With TASK on r²SCAN geometries, we obtain for GaAlAs$_2$ (P-4m2) with a substitutional Si concentration of 6.8×10²⁰/cm³ (6.25% of Al lattice sites) (non-SOC calculation, ordered alloy host at its undoped r2SCAN lattice constants, periodic neutral impurity array) (remark: not checked against measurements) an energy of the conduction valley at Γ relative to the band edge (undoped host) of 0.160 eV, a change on doping in the energy of the conduction valley at Γ relative to the band edge of 0.002 eV, an energy of the conduction valley at 0.94 of the way from Γ to M relative to the band edge (undoped host) of 0.352 eV and a change on doping in the energy of the conduction valley at 0.94 of the way from Γ to M relative to the band edge of -0.002 eV.
With r²SCAN, we obtain for P-4m2 GaAlAs$_2$ doped with 1.4×10²¹ cm⁻³ C (12.5% of the Ga sites) (non-SOC calculation, ordered alloy host at its undoped r2SCAN lattice constants, periodic neutral impurity array) (remark: not checked against measurements; its carriers are neither clearly free nor bound) an energy of the conduction valley at Γ relative to the band edge (undoped host) of 0.074 eV and an energy of the conduction valley at 0.94 of the way from Γ to M relative to the band edge (undoped host) of 0.303 eV.
With r²SCAN, we obtain for GaAlAs$_2$ (P-4m2) with a substitutional Si concentration of 6.8×10²⁰/cm³ (6.25% of Ga lattice sites) (non-SOC calculation, ordered alloy host at its undoped r2SCAN lattice constants, periodic neutral impurity array) (remark: not checked against measurements) an energy of the conduction valley at Γ relative to the band edge (undoped host) of 0.074 eV, a change on doping in the energy of the conduction valley at Γ relative to the band edge of 0.012 eV, an energy of the conduction valley at 0.94 of the way from Γ to M relative to the band edge (undoped host) of 0.304 eV and a change on doping in the energy of the conduction valley at 0.94 of the way from Γ to M relative to the band edge of 0.030 eV.